Computed values

CaTiO3 (perovskite, 8 f.u. cell, 7 Zr in place of Ti), unstressed P-1 structure, one quasi-random configuration, a ≤ b ≤ c in pseudocubic notation; DFT (LDA) (remark: the same calculation in r2SCAN+rVV10 missed its lab check); soft-mode frequency along a 84 cm-1; soft-mode frequency along b 112 cm-1; soft-mode frequency along c 114 cm-1; soft-mode share of the ionic permittivity along a 0.55; soft-mode share of the ionic permittivity along b 0.13; soft-mode share of the ionic permittivity along c 0.15
bare W(110) surface, MoF6 adsorbed on a full inhibitor layer of trimethoxy(propyl)silane (bound by Si(nPr)(OMe)3 → SiC5H13O2* + CH2O* + ½ H2; 2.0 per nm²), lateral cell area: 1.48 nm²; r2SCAN+rVV10 (remark: not checked against measurements; the adsorbed precursor is ionized, so this holds only at about one per cell); molecular adsorption energy (negative if bound) -2.29 eV
gas-phase dissociative ionization e⁻ + GeMe3(OAc) → GeMe3⁺ + OAc + 2 e⁻; B2GP-PLYP-D3(BJ)//ωB97X-D3(BJ) (remark: not checked against measurements); thermochemical threshold energy at 0 K 10.72 eV
CH2OH(ads) → CHOH(ads) + H(ads) on the Mo(110) surface; harmonic transition-state theory on r2SCAN+rVV10//rev-vdW-DF2 (remark: the same calculation in rev-vdW-DF2 missed its lab check on barriers); log10 of the forward rate constant in s⁻¹ (200 °C) 6.9; log10 of the forward rate constant in s⁻¹ (300 °C) 8.0; log10 of the forward rate constant in s⁻¹ (400 °C) 8.8; log10 of the backward rate constant in s⁻¹ (300 °C, per site at unit coverages) 4.9
distorted cubic TaN(100), bare, with adsorbed HCOOH, intact molecule, surface coverage 0.65 nm^-2; r2SCAN+rVV10 (remark: the thin slab distorts; the surface is metastable, as it has a lower form; at best metastable, as a reacted form is lower in r2SCAN+rVV10); net Bader charge on the adsorbate -0.38 e; work function change on adsorption 0.00 eV
an extra Pb atom in amorphous SiO2, charge +1, Fermi level at mid-gap, mean over cells' lowest sites; PBEsol on r2SCAN geometries (remark: not checked against measurements; a learned potential made the glass); solution energy (against bulk Pb) 1.96 eV; solution energy (against a free Pb atom) -1.38 eV
gas-phase dissociative ionization e⁻ + c-C5HF7 → C5HF6⁺ (SMILES F[C]1C(F)=CC(F)(F)C1(F)F) + F + 2 e⁻, parent molecule: 1,3,3,4,4,5,5-heptafluorocyclopentene; r2SCAN-D4//ωB97X-D3(BJ); thermochemical threshold energy at 0 K 13.19 eV
bulk GaAs (F-43m) in which 3.12% of the arsenic sites are occupied by sulfur (impurity density 6.9×10²⁰ cm⁻³), periodic dopants in charge state q = 0, undoped lattice parameters from r2SCAN, w/o SOC; DFT-r2SCAN (remark: not checked against measurements); computed band gap of the undoped host 0.926 eV
reaction of HF with GeH(SiH3)(OH)–SiH3 (model compound for SiGe) that cleaves the Ge–Si linkage in aqueous solution, 3 additional explicit H₂O, etchant at 1 mol L⁻¹, associative reaction path; ωB97M-V/C-PCM//B3LYP-D4 (remark: this method missed its lab check; the change with temperature is unreliable; ωB97M-V's barriers for Ge and SiGe are far above those from measured etch rates); log10 of the Eyring rate per bond in s⁻¹ (80 °C, 1 mol/L of etchant) -12.8
the gas-phase dissociation HCOCl → ClCO + H; PBE0-D3(BJ)//ωB97X-D3(BJ) (remark: not checked against measurements); bond dissociation energy at 0 K 3.77 eV
amorphous SiO2 with 4.1 OH/nm², reaction O-[C4H12NSi]* + HfCp(NMe2)3 → O-Hf(C5H5)(NMe2)2* + [C4H12NSi]NMe2 (HfCp(NMe2)3 = (cyclopentadienyl)tris(dimethylamido)hafnium) at a full inhibitor layer of bis(dimethylamino)dimethylsilane (bound by SiMe2(NMe2)2 + H* → SiC4H12N* + C2H7N; 2.1 per nm²), in-plane cell area 1.45 nm², pressure of the gas 10 Pa; transition-state theory on HSE06-D3(BJ)//r2SCAN+rVV10 (remark: not checked against measurements; an unconfirmed saddle; one patch of a glass that a learned potential made; the slab has a lower form; with estimated vibrations); log10 of the rate constant of the reaction from the adsorbed state in s⁻¹ (250 °C) -16.1
Mg_Ru substitutional defect in amorphous Ru37Ta37N26, site-averaged; PBEsol on r2SCAN geometries (remark: not checked against measurements; a learned potential made the glass; only 2 sites gave a value); substitution energy (against bulk Mg and bulk Ru) 0.49 eV
amorphous 2:1:2 indium-gallium-zinc oxide, O atom (bonded to 2 In, 1 Ga and 1 Zn; 3.82 Å from the defect) at interstitial H (charge -1; as a hydroxyl; nearest metals Zn at 2.6 Å, In at 2.7 Å, In at 2.7 Å, Zn at 2.9 Å and In at 2.9 Å); DFT-r2SCAN (remark: such values missed their lab check; a learned potential made the glass; it may ionize in a larger cell; metals trap two of the electrons, and in HSE06 such forms are almost never as stable as charge +1); quadrupole coupling C_Q of ¹⁷O -1.68 MHz; field-gradient asymmetry η 0.23
aqueous [SnF2(OH)2]²⁻, seesaw, singlet; ωB97M-V/SMD//B3LYP-D4 with no outer waters; intrinsic atomic orbital charge on Sn 0.98 e; mean intrinsic atomic orbital charge per F ligand -0.81 e; mean intrinsic atomic orbital charge per hydroxide ligand -0.69 e; intrinsic atomic orbital charge on the most positive H 0.357 e
amorphous InGaZnO4 (cooled at 270 K/ps), O atom (bonded to 3 In and 1 Ga; 3.26 Å from the defect) at interstitial H (charge -1; as a hydroxyl; nearest metals Ga at 2.5 Å, Zn at 2.6 Å, Zn at 2.7 Å, In at 2.7 Å and Zn at 2.8 Å); DFT-r2SCAN (remark: not checked against measurements; a learned potential made the glass; it may ionize in a larger cell; metals trap two of the electrons, and in HSE06 such forms are almost never as stable as charge +1; includes a lasting rearrangement of the glass; without the cell's charged background, about 0.2 eV higher per unit of positive charge; with the core hole its sign may differ); initial-state O 1s binding-energy shift (relative to its element's mean in the defect-free film) -0.16 eV; initial-state O 1s binding-energy shift (relative to the same atom without the defect) 0.15 eV
LiRhIn2 (Fm-3m, #225), at the r2SCAN equilibrium geometry; DFT-PBEsol; ballistic conductance per area (across the (001) plane) 0.808 ×10¹⁵ S/m²; ballistic conductance per area (across the (110) plane) 0.771 ×10¹⁵ S/m²; ballistic conductance per area (across the (111) plane) 0.803 ×10¹⁵ S/m²
gas-phase dissociative electron attachment e⁻ + WO(OMe)2 → W(OMe)2⁻ + O; PBE0-D3(BJ)//ωB97X-D3(BJ) (remark: not checked against measurements); thermochemical threshold energy at 0 K 7.26 eV
Sr + Te system (two neutral atoms in free space), lowest electronic state found, unrestricted calculation; scalar-relativistic ωB97M-V (remark: unlike r2SCAN's); net number of unpaired spins (0.45 Å apart) 2; net number of unpaired spins (1.4 Å apart) 0.00
In-substituted wurtzite GaN (8.33% cation-site substitution), (0001) film, -1% epitaxial strain, one Ga44In4N48 SQS supercell, single-domain state; DFT-PBEsol (remark: not checked against measurements); elastic constant C11 344 GPa; elastic constant C12 140 GPa; elastic constant C13 98 GPa; elastic constant C33 382 GPa; elastic constant C44 85 GPa
amorphous HfO2 with 6.7 OH/nm², reaction HfCl4 → HfCl3* + Cl* at a full inhibitor layer of iodoethane (bound by EtI → C2H5* + I*; 1.7 per nm²), less one molecule per cell,, lateral cell area: 1.19 nm²; r2SCAN+rVV10 (remark: not checked against measurements; one patch of a glass that a learned potential made); transition-state energy (relative to the separated reactants) -1.26 eV; activation barrier (from the adsorbed state) 1.24 eV; shift of the transition-state energy by the inhibitor (inhibited less uninhibited surface, each at its best site) 1.02 eV; reaction energy (from the separated reactants to the adsorbed products) -1.37 eV
amorphous 1:3:6 indium-gallium-zinc oxide, Zn atom (neighbours O at 1.94, 2.00 and 2.03 Å; H at 1.67 Å; nearest metal Zn at 2.75 Å; 1.67 Å from the defect) at an O vacancy holding one H (charge +1; as H on metal; the missing O was bonded to 1 Ga and 3 Zn; nearest metals Zn at 1.8 Å, Zn at 1.9 Å, Zn at 2.3 Å, Ga at 2.8 Å and Zn at 3.3 Å); r2SCAN ΔSCF (remark: not checked against measurements; a learned potential made the glass; without the cell's charged background, about 0.2 eV higher per unit of positive charge); core-level Zn 2p binding-energy shift (relative to its element's mean in the defect-free film) 0.48 eV
Tc + Cs system (two neutral atoms in free space), lowest state found, head-on (180° c.m. scattering), c.m. energies; scalar-relativistic ωB97M-V (remark: not checked against measurements); distance of closest approach (at 1 eV) 2.167 Å; distance of closest approach (at 3 eV) 1.994 Å; distance of closest approach (at 10 eV) 1.768 Å; distance of closest approach (at 30 eV) 1.528 Å; distance of closest approach (at 100 eV) 1.241 Å; distance of closest approach (at 300 eV) 0.979 Å
reaction tmm* → CH2C(CH)CH2* + H* on Si-terminated tetragonal MoSi2(112), tmm: trimethylenemethane; r2SCAN+rVV10//rev-vdW-DF2 (remark: not checked against measurements); reaction energy (each species adsorbed separately) -0.01 eV
2H-tungsten(IV) selenide, Au_W defect; DD-RSH-CAM; distance from the Au atom to its nearest neighbour, Se (charge +1) 2.46 Å; displacement of the Au atom from the lattice site (charge +1) 0.54 Å; distance from the Au atom to its nearest neighbour, Se (charge 0) 2.47 Å; displacement of the Au atom from the lattice site (charge 0) 0.58 Å; distance from the Au atom to its nearest neighbour, Se (charge -1) 2.46 Å; displacement of the Au atom from the lattice site (charge -1) 0.60 Å
diamond (carbon), Au_C defect, ground-state configuration in each charge state; DFT-HSE06; change in formation energy at a hydrostatic volume change of -1.5% (charge 0) 682 meV; change in formation energy at a hydrostatic volume change of +1.5% (charge 0) -664 meV; change in formation energy at -2% biaxial strain in the (001) plane in the most favourable orientation (charge 0) 1609 meV; change in formation energy at +2% biaxial strain in the (001) plane in the most favourable orientation (charge 0) -1548 meV; change in formation energy at -1% strain under uniaxial stress along [110] in the most favourable orientation (charge 0) 392 meV; change in formation energy at +1% strain under uniaxial stress along [110] in the most favourable orientation (charge 0) -389 meV
second transition state in the aqueous cleavage of the Al-N bond of Al(OH)2(H2O)-NHAl(OH)2(H2O) (a cluster model of AlN) by acetic acid, 3 further explicit waters, etchant at 1 mol/L, a path on which the metal first binds the new group; at this point: Al-N breaks and H transfer; ωB97M-V/SMD//B3LYP-D4; Al-N Wiberg bond order (bond to the leaving group) 0.11; intrinsic atomic orbital charge on the central Al 1.49 e; intrinsic atomic orbital charge on the leaving N -1.07 e
Σ13[001](510) symmetrical tilt grain boundary in body-centered cubic tantalum; RPBE (remark: the same calculation in r2SCAN missed its lab check); grain boundary energy 1.279 J/m²
CH3NCH2 on the Al/Rh-terminated (110) surface of RhAl; rev-vdW-DF2 (remark: this method missed its lab check); adsorption energy (negative if bound) -1.34 eV; formation energy (against CH4(g), NH3(g) and H2(g)) 1.77 eV
adlayer of WCp on Si-terminated tetragonal WSi2(112), simulation cell of 1.24 nm² in the surface plane; rev-vdW-DF2; work function (0.8 per nm²) 3.93 eV; mean Bader charge per adsorbate (0.8 per nm²) 0.23 e; work function (1.6 per nm²) 3.57 eV; mean Bader charge per adsorbate (1.6 per nm²) 0.18 e; work function (2.4 per nm²) 3.55 eV; mean Bader charge per adsorbate (2.4 per nm²) 0.12 e
F-loss channel forming Sn(OH)2⁻ in DEA to gaseous SnF(OH)2; ωB97M-V//ωB97X-D3(BJ) (remark: not checked against measurements); thermochemical threshold energy at 0 K 2.36 eV
C at an interstitial site near the interface between (11-20)-oriented 4H-SiC and its SiO2 overlayer, 0.8 Å into the amorphous SiO2 from interface 1, bonded to 1 C + 1 O at charge +2, bonded to 1 C + 1 O + 1 Si at charge 0; DFT-HSE06 (remark: one site in one model; a metastable level; this method missed its lab check); transition level above valence band of 4H-SiC (+2/+1) 1.98 eV; transition level below conduction band of 4H-SiC (+2/+1) 1.16 eV; transition level above valence band of amorphous SiO2 (+2/+1) 4.37 eV; transition level below conduction band of amorphous SiO2 (+2/+1) 3.10 eV; transition level above valence band of 4H-SiC (+1/0) 0.62 eV; transition level below conduction band of 4H-SiC (+1/0) 2.51 eV
amorphous Si2N2O network, reaction Si-O + HBr → Si-Br + H-O of one molecule with one Si-O bond, single typical site: bond length 1.63 Å, Si under attack with 2 O and 2 N neighbors, departing O with 2 Si neighbors and a bond angle of 135°; r2SCAN+rVV10 (remark: this method missed its lab check on reaction energies; a learned potential made the glass); reaction energy (from the free gas and the empty glass, negative if favourable) 2.11 eV